Computed values

substitutional sodium on an ruthenium site in a-Ru₃₇Ta₃₇N₂₆, mean value over the sites sampled; PBEsol on r²SCAN geometries (remark: not checked against measurements; a learned potential made the glass; some hops differ from the host atom's; only 2 sites gave a value; sites were chosen for an easy hop of the host's atom); dopant–vacancy pair binding energy, adjacent Ru vacancy, positive if attractive 0.64 eV
hafnon (hafnium orthosilicate), substitutional Bi impurity at the Hf site, growth conditions chosen to minimise the dopant's formation energy, chemical potentials of -1.9 eV (Bi) and -9.45 eV (Hf) referenced to the elements; r²SCAN with HSE06 band edges (remark: not checked against measurements); E_f(q = +1, EF = E_VBM) 0.37 eV; E_f(q = -1, EF = E_VBM) 4.27 eV; formation energy with the Fermi level at midgap 0.65 eV